At the r2SCAN level, NiAs-type magnesium selenide shows an energy relative to the zinc blende structure of 20.73 meV/atom. At the bond-order (force field) level, SC16 gallium arsenide shows an energy relative to the zinc blende structure of 200.1 meV/atom. According to RPA@r2SCAN, NaCl-type aluminum arsenide has an energy relative to the zinc blende structure of 354.8 meV/atom. At the vdW-DF-cx level, SiGe (space group P-3m1) shows an energy relative to the zinc blende structure of 8.94 meV/atom. At the LDA level, indium phosphide (InP) (space group P4_2/mnm, No. 136) shows an energy relative to the zinc blende structure of 75.75 meV/atom. According to RPA@r2SCAN, BP (space group Fm-3m) has an energy relative to the zinc blende structure of 1231 meV/atom.